Simulation summary

When Mg impurity at the fcc-Al Σ13(510)[001] STGB (solute coverage of one atom per 1.22 nm²) is calculated with r2SCAN meta-GGA (remark: this method missed its lab check), the segregation energy at the preferred site with respect to the substitutional position in bulk Al (negative = exothermic) is -0.62 eV.